Simulation summary

At the r2SCAN level, Re substituting for Si in silicon(IV) oxide (SiO2) (space group P6322, no. 182) (doped with 8.33% rhenium) shows a net spin moment of the cell of 1 μB. At the PBEsol level, Na substituting for Ca (site 1 of 2) in two-layer pseudowollastonite (monocalcium silicate) (site fraction 1/6) shows a net spin moment of the cell of 0.974 μB and a largest spin moment on one atom of 0.077 μB. At the r2SCAN level, a neutral Mg vacancy defect (site 1 of 3) in AlGaMg3N4 (space group Cc, no. 9) (simulation box of 36 atoms) (remark: doubtful: the cell isn't fully relaxed) shows a net spin moment of the cell of 0.094 μB and a largest spin moment on one atom of 0.259 μB. According to HSE06, Cl substituting for S (next to 2 Hf and 1 Zr) in a sheet of TiZrHfS6 (doped with 5.56% chlorine) has a net spin moment of the cell of 1 μB. At the r2SCAN level, Sc substituting for Ca (9-fold site) in Cu2Mg2Ca3As4 (space group P-3m1, no. 164) (site fraction 1/9) (remark: doubtful: the moment doesn't fit the electron count, so bands are partly filled on this k-mesh) shows a net spin moment of the cell of 0.625 μB and a largest spin moment on one atom of 0.313 μB. At the vdW-DF2 level, a neutral Th vacancy defect in CuThKS3 (space group Cmcm, no. 63) (simulation box of 36 atoms) shows a net spin moment of the cell of 3.996 μB and a largest spin moment on one atom of 0.258 μB. According to r2SCAN, Zr substituting for Ca (10-fold site) in Ca3SiO (space group Imma, no. 74) (site fraction 1/18) (remark: doubtful: the moment doesn't fit the electron count, so bands are partly filled on this k-mesh) has a net spin moment of the cell of 1.109 μB and a largest spin moment on one atom of 0.434 μB. At the rVV10 level, a neutral Mo-on-Te antisite (site 1 of 3) in Mo4S5Te3 (space group Pm) (24-atom cell) shows a net spin moment of the cell of 2 μB and a largest spin moment on one atom of 1.326 μB.